First-principles data

According to r2SCAN+rVV10, Ba6BiSb2At3 in C2/m has a mean atomic volume of 46.9 Å³/atom.

At the r2SCAN meta-GGA level, MgZnNI in Pnma shows a mean atomic volume of 20.8 Å³/atom.

According to r2SCAN+U, YMo₁₆O₄₄ in P1, no. 1 has a mean atomic volume of 15.6 Å³/atom.

At the r2SCAN meta-GGA level, Ta₂Rh₅Ga in Pbam, no. 55 shows a mean atomic volume of 14.5 Å³/atom.

According to r2SCAN meta-GGA, Ta6NbRu5 in Immm has a mean atomic volume of 16.0 Å³/atom.

According to r2SCAN meta-GGA, Hf₆TaIn₅ in Cmmm, no. 65 has a mean atomic volume of 21.2 Å³/atom.

At the r2SCAN meta-GGA level, Zr₅Pd in Cmmm, no. 65 shows a mean atomic volume of 21.4 Å³/atom.

According to r2SCAN meta-GGA, Zr₆C₂NS₃ in C2/m, no. 12 has a mean atomic volume of 15.5 Å³/atom.